Computed values

InAl7N8 in Cm, Y on In's site, an ordered alloy by hybrid DFT (HSE06) => d_min(Y–N), q = +1 2.12 angstrom, Y dopant offset from the lattice site at q = +1 0.14 angstrom
ScAl7N8 in Cm, Y on Al's site, an ordered alloy, on the 2a site with 4 N neighbours at a mean 1.91 Å by DFT (r2SCAN) (remark: this charge state isn't settled) => d_min(Y–N), q = +1 2.16 angstrom, Y dopant offset from the lattice site at q = +1 0.14 angstrom